{"formula": "amorphous InGaZnO4 cooled from the melt at 270 K/ps", "case": "O atom (bonded to 2 In and 1 Ga; to 2 In, 1 Ga and 1 Zn without the defect; 3.05 Å from the defect) at interstitial H (charge -1; as a hydroxyl; nearest metals Zn at 2.5 Å, Ga at 2.8 Å, In at 2.9 Å, Zn at 3.0 Å and Ga at 3.1 Å)", "xc": "r2SCAN", "remark": "not checked against measurements; a learned potential made the glass; metals trap two of the electrons, and in HSE06 such forms are almost never as stable as charge +1; includes a lasting rearrangement of the glass; without the cell's charged background, about 0.2 eV higher per unit of positive charge; with the core hole its sign may differ", "initial-state contribution to the O 1s binding energy shift from the average over O atoms in the defect-free film [eV]": 0.17, "O 1s binding energy shift in the initial-state approximation, relative to the same atom without the defect [eV]": -0.21}